Computed values

* Nb$_{2}$ZrCN$_{2}$ [I4/mmm]: RPBE calculated band gap 0.00 eV
* Li$_{2}$TiTeO$_{6}$ [R3]: DFT (LDA) (remark: doubtful) hole effective mass (harmonic mean over directions) 2.264 m0
* In$_{2}$SeS [P$\bar{6}$m2]: PBE+D3 hole effective mass (harmonic mean over directions) 0.144 m0
* Hf$_{2}$ZrWSi$_{4}$ [Pmm2]: DFT-PBEsol mass density 9.264 g/cm³, mean nearest-neighbor separation 2.621 Å, lattice parameter a 3.674 Å, cell length b 7.478 Å, c-axis length 4.856 Å, mean W-site bond distance (CN = 12) 2.903 Å
* In$_{2}$GaP$_{3}$ [P3m1], -0.75% uniaxial deformation along [0001]: GFN1-xTB (tight binding) cell volume per atom 24.8 Å3/atom
* W$_{2}$Mo$_{2}$SeTe$_{7}$ [P3m1]: GLLB-SC (remark: doubtful) CBM effective mass 0.59 m0
* Nb$_{7}$MoN$_{8}$ [Pmm2]: MACE-MPA-0 (machine-learned potential) cell volume per atom 10.9 Å3/atom
* HfTiMo$_{2}$Si$_{8}$ [Pm], biaxial ε$_{∥}$ = +0.8%, (100) plane: SevenNet-l3i5 (machine-learned potential) cell volume per atom 14.6 Å3/atom